the 180° domain wall on (100) in polar orthorhombic (Pca21) ZrO2, with the tetragonal pattern reversed and the polar layers in register, strained across the polar axis by 0% along a and +3% along b; r²SCAN+rVV10 (remark: not checked against measurements); EDW: 286.3 mJ/m²; Eb for moving the whole wall by one step via oxygen crossing the cation plane: 13.5 mJ/m²; field that removes the barrier for the whole wall to move at 0 K (with oxygen crossing the cation plane): 1.7 MV/cm; polarization difference across the wall, with oxygen crossing the cation plane: 135.8 μC cm⁻²; expansion normal to the domain wall: -8 pm
180° domain wall on the (10-10) plane in wurtzite Al0.583Lu0.417N, IDB* boundary (zigzag), random-alloy model with 216 sites, one configuration only; HSE06 on r²SCAN+rVV10 geometries (remark: not checked against measurements); EDW: 161 mJ/m²; mean Eb for domain wall motion by one step, wall kept flat: 283 mJ/m²
180° domain wall on the (10-10) plane in wurtzite ZnO, m-plane IDB*, +2% basal-plane biaxial strain; r²SCAN+rVV10 (remark: not checked against measurements); EDW: 157.7 mJ/m²; domain-wall migration barrier per unit area: 172.2 mJ/m²; electric field at which the barrier to whole-wall motion vanishes at 0 K: 13 MV/cm; ΔP between the adjacent domains: 152.5 μC cm⁻²
180° domain wall on the (110) plane of Pca2_1 Hf0.5Zr0.5O2, with the tetragonal pattern kept and the polar layers in register, cations ordered in planes that alternate along b; PBEsol (remark: not checked against measurements); EDW: 315.6 mJ/m²; energy barrier for collective wall migration by one step (O remains in its cation tetrahedron): 59.2 mJ/m²; polarisation change across the wall, with oxygen remaining in its cation tetrahedron: 109.1 μC cm⁻²
180° domain wall on the (11-20) plane in wurtzite AgI, armchair inversion domain boundary, +3% biaxial strain perpendicular to the c axis; r²SCAN+rVV10 (remark: not checked against measurements); EDW: 19.4 mJ/m²; domain-wall migration barrier per unit area: 27.0 mJ/m²; electric field at which the barrier to whole-wall motion vanishes at 0 K: 19 MV/cm; ΔP between the adjacent domains: 37.3 μC cm⁻²
180° domain wall on the (10-10) plane in wurtzite BN, m-plane IDB*, -2% basal-plane biaxial strain; LDA on r²SCAN+rVV10 geometries (remark: not checked against measurements); EDW: 955.6 mJ/m²
180° domain wall on the (10-10) plane in wurtzite GaN, zigzag polarity inversion boundary (IDB*); r2SCAN (remark: not checked against measurements); EDW: 322.2 mJ/m²; domain-wall migration barrier per unit area: 550.2 mJ/m²; ΔP between the adjacent domains: 267.2 μC cm⁻²
180° domain wall on the (010) plane of Pca2_1 HfO2, with the tetragonal pattern reversed and the polar layers shifted by half a cell, strained across the polar axis by 0% along a and +1.5% along b; PBEsol (remark: not checked against measurements; the cell's two walls differ; a lower form on the path isn't counted); EDW: 387.4 mJ/m²
the 180° domain wall on (11-20) in wurtzite AlN, the armchair inversion boundary, at +3% biaxial strain across the polar axis; HSE06 on r²SCAN+rVV10 geometries (remark: not checked against measurements); EDW: 246.5 mJ/m²; domain-wall migration barrier per unit area: 218.7 mJ/m²
180° domain wall on the (21-30) plane in wurtzite Al0.796Sc0.204N, IDB*, kink density 1 per 2.5 cells, wall displacement via kink migration, single random-alloy realization, 216 sites; r²SCAN+rVV10 (remark: not checked against measurements); EDW: 230 mJ/m²
180° domain wall on the (21-30) plane in wurtzite InN, IDB* wall with one kink per 2.5 unit cells, moving by kink propagation, -4% biaxial strain in the basal plane; PBEsol (remark: not checked against measurements; one structure has almost no gap); EDW: 289 mJ/m²; domain-wall migration barrier per unit area: 209.5 mJ/m²
(11-20)-oriented 180° wall in LiNb0.750Ta0.250O3 (R3c), the Y wall, one random arrangement of 220 sites; HSE06 on r²SCAN+rVV10 geometries (remark: not checked against measurements); EDW: 150 mJ/m²; mean Eb for domain wall motion by one step, wall kept flat: 33 mJ/m²
180° domain wall on the (31-40) plane in wurtzite LiI, IDB* wall with one kink per 3.5 unit cells, moving by kink propagation, +3% biaxial strain in the basal plane; r²SCAN+rVV10 (remark: not checked against measurements); EDW: 22 mJ/m²; domain-wall migration barrier per unit area: 10.6 mJ/m²; electric field at which the barrier to whole-wall motion vanishes at 0 K: 8.6 MV/cm; ΔP between the adjacent domains: 39.7 μC cm⁻²
180° domain wall on the (10-10) plane in wurtzite Al0.741Mg0.130Zr0.130N, IDB* boundary (zigzag), random-alloy model with 216 sites, one configuration only; PBEsol on r²SCAN+rVV10 geometries (remark: not checked against measurements); EDW: 160 mJ/m²; mean Eb for domain wall motion by one step, wall kept flat: 307 mJ/m²
180° domain wall on the (31-40) plane in wurtzite ZnSe, kinked IDB*, kink spacing 3½ cells, migrating by kink motion; HSE06 on r²SCAN+rVV10 geometries (remark: not checked against measurements); EDW: 137.5 mJ/m²; domain-wall migration barrier per unit area: 57.2 mJ/m²
(011) wall between head-to-tail 90° domains in the polar o-phase (Pca21) of Zr0.75Hf0.25O2, a twin that exchanges b and c, by the operation (-a,c,b), cations ordered with one Hf in each 12-atom cell; LDA on r²SCAN+rVV10 geometries (remark: not checked against measurements); EDW: 528.7 mJ/m²; energy barrier for collective wall migration by one step (O remains in its cation tetrahedron): 137.6 mJ/m²
180° domain wall on the (11-20) plane in wurtzite GaP, IDB with armchair geometry; r²SCAN+rVV10 (remark: not checked against measurements); EDW: 314.6 mJ/m²; domain-wall migration barrier per unit area: 297.6 mJ/m²; electric field at which the barrier to whole-wall motion vanishes at 0 K: 35 MV/cm; ΔP between the adjacent domains: 189.3 μC cm⁻²
180° domain wall on the (11-20) plane in wurtzite CdS, IDB with armchair geometry; LDA on r²SCAN+rVV10 geometries (remark: not checked against measurements); EDW: 144.1 mJ/m²; domain-wall migration barrier per unit area: 111.8 mJ/m²
the 180° domain wall on (11-20) in wurtzite ZnS, the armchair inversion boundary, at -4% biaxial strain across the polar axis; HSE06 on r²SCAN+rVV10 geometries (remark: not checked against measurements); EDW: 217.2 mJ/m²; domain-wall migration barrier per unit area: 171.2 mJ/m²
180° domain wall on the (10-10) plane in wurtzite Al0.741Sc0.130Y0.130N, IDB* boundary (zigzag), random-alloy model with 216 sites, one configuration only; LDA on r²SCAN+rVV10 geometries (remark: not checked against measurements); EDW: 155 mJ/m²; mean Eb for domain wall motion by one step, wall kept flat: 366 mJ/m²